Computed values

SiH<sub>4</sub>* → SiH<sub>3</sub>* + H* on Rh(211) precovered with 5.6 Cl/nm², 1.07 nm² cell by harmonic transition-state theory on RPBE//rev-vdW-DF2 (remark: any barrier to entering the layer is left out; no saddle, as the path falls straight to the products) => log10 of the reaction probability per collision from the gas (300 °C, if the layer doesn't block it) -6.9